{"compound": "Sr3GeO5", "space_group": "I4/mcm", "system": "In substituting for Ge, 1 in 4", "method": "DFT-PBEsol", "net spin magnetisation per cell [μ_B]": 1, "maximum site-projected spin moment [μ_B]": 0.222}
{"compound": "Ca3SbBr3", "space_group": "Pm-3m, #221", "system": "V_Ca⁰ center, 28 atoms/cell", "method": "DFT-PBEsol", "remark": "doubtful: the moment doesn't fit the electron count, so bands are partly filled on this k-mesh", "net spin magnetisation per cell [μ_B]": 0.831, "maximum site-projected spin moment [μ_B]": 0.107}